First-principles data

Formula & Space group & Case & Method & Remark & Result \\
\hline
intermetallic Ti$_{4}$ZnRh & P4/nmm & uniaxial [110] strain of +1.5% & GGA-PBEsol & - & density of states within about 0.4 eV of the Fermi energy 0.747 states/eV per atom; elastic strain energy 1.416 meV per atom; axial stress under uniaxial loading (tensile positive) 2.327 GPa \\
intermetallic MnNi$_{5}$ & Imm2 & - & r²SCAN & not the ground state & density of states within about 0.4 eV of the Fermi energy 1.200 states/eV per atom; spin polarization near the Fermi level -59.23 %; largest atomic spin magnetic moment 3.822 Bohr magnetons \\